Calculated properties

crystal & space group & experimental value & method & calculated band gap [eV] \\
\hline
trigonal zirconium disulfide & No. 164 & band gap = 1.82 eV & HSE06+D3 & 1.38 \\